When Br on the O site in 2H-NiBaO3 (5.56% Br) is calculated with evGW0@r²SCAN, the computed max. energy gap near E_F is 1.032 eV and the computed gap between the highest occupied and lowest unoccupied levels is 0.965 eV.

We ran DD-r²SCANH on HgAl2Po4 (space group I-4) and found that its computed max. energy gap near E_F is 1.014 eV and its computed gap between the highest occupied and lowest unoccupied levels is 1.014 eV.